First-principles data

| compound | system | method | remark | ground-state spin multiplicity (2S + 1) |
|---|---|---|---|---|
| gaseous Cr(CO)4(NH3)⁺ | cation of: amminetetracarbonylchromium | ωB97M-V//ωB97X-D3(BJ) | a ground state's spin is unsure | 4 |